Formula & Symmetry & System & Method & Remark & Result \\
\hline
MgRhGa & P31m, No. 157 & Sn$_\text{Mg}$, 1 in 9 & SCAN & doubtful: it includes the strain energy of another functional's geometry & ΔE$_{sub}$ 0.4 eV \\
V$_{12}$Ge$_{3}$As & Fm$\bar{3}$, No. 202 & - & r²SCAN & - & crystal density 7.078 g cm⁻³; average nearest-neighbour interatomic distance 2.433 Å; length of lattice vector a 9.467 Å; average distance between Ge and its 12 nearest neighbours 2.648 Å; average distance between As and its 12 nearest neighbours 2.639 Å \\
ScGe$_{3}$ & Cmcm, No. 63 & neutral V$_\text{Ge}$ (site 3 of 3), 32-atom cell & HSE & - & near-Fermi-level density of states (DOS, window half-width ≈ 0.4 eV) 0.303 states/eV per atom \\
huanzalaite (magnesium wolframate) & - & Bi$_\text{W}$, 1 in 8 & r²SCAN & doubtful: two programs disagree under PBEsol & ΔE$_{sub}$ 8.5 eV \\
TlAg$_{3}$Al$_{2}$F$_{10}$ & Pmm2, No. 25 & - & vdW-DF3-opt1 & doubtful & reciprocal of the direction-averaged inverse hole effective mass 2.564 m0 \\
CoPdNi$_{3}$ (11$\bar{2}$0) surface & R3m, No. 160 & 3.8 Å film & GGA-PBEsol & - & near-Fermi-level density of states (DOS, window half-width ≈ 0.2 eV) 1.565 states/eV per atom; max. atomic spin moment m$_{s}$ 1.996 Bohr magnetons \\
Ti$_{5}$MnIr$_{6}$ & Immm, No. 71 & Zr$_\text{Ti}$ (next to 8 Ir), 1 in 10 & GGA-PBEsol & - & near-Fermi-level density of states (DOS, window half-width ≈ 0.4 eV) 0.665 states/eV per atom; spin polarization near the Fermi level -9.76 %; net spin magnetization integrated over the cell 3.358 Bohr magnetons; max. atomic spin moment m$_{s}$ 2.439 Bohr magnetons \\
ScInSe$_{2}$ (11$\bar{2}$0) surface & R$\bar{3}$m, No. 166 & 7.7 Å film & HSE & - & computed direct band gap 1.923 eV \\
In$_{4}$AlP$_{4}$Sb & Cm, No. 8 & - & r²SCAN & - & volume 26 Å3/atom \\
AuAg$_{8}$ & - & (110) film, about 12 Å thick ({100} on the underlying cubic axes), with In for the outermost Ag & GGA-PBEsol & - & average nearest-neighbour interatomic distance 2.869 Å; geometric thickness (center to center of the outermost atoms) 12.52 Å; nearest-neighbour separation between a substitutional atom and the host film 2.854 Å \\
Mg$_{3}$La$_{3}$Au$_{2}$In & P31m, No. 157 & Al$_\text{Mg}$, 1 in 9 & HISS & - & near-Fermi-level density of states (DOS, window half-width ≈ 0.4 eV) 0.562 states/eV per atom \\
CoIn$_{2}$ & I4/mcm, No. 140 & - & GGA-PBEsol & - & near-Fermi-level density of states (DOS, window half-width ≈ 0.2 eV) 0.733 states/eV per atom; Voigt–Reuss–Hill shear modulus 46.84 GPa; VRH-averaged elastic modulus E 108.5 GPa; elastic modulus C$_{11}$ 135.7 GPa; elastic modulus C$_{12}$ 63.38 GPa; elastic modulus C$_{13}$ 10.78 GPa \\
AuAg & Imma & (001) surface, 12.1 Å film & r²SCAN & - & surface energy 1.0 J m-2 \\
Ca$_{2}$Pd$_{9}$Bi & P4/mmm, No. 123 & Zn$_\text{Pd}$ (site 1 of 4), 1 in 18 & GGA-PBEsol & - & near-Fermi-level density of states (DOS, window half-width ≈ 0.4 eV) 0.607 states/eV per atom \\
Ta2Ni5 & Ibam & (110) surface, 11.0 Å film & PET-OMat-S (machine-learned potential) & - & surface energy 2.3 J m-2 \\
Sr$_{2}$Pt$_{4}$NiGa$_{3}$ & P$\bar{4}$m2, No. 115 & neutral V$_\text{Ga}$ (5-fold site), 30-atom cell & r²SCAN & - & near-Fermi-level density of states (DOS, window half-width ≈ 0.4 eV) 0.504 states/eV per atom \\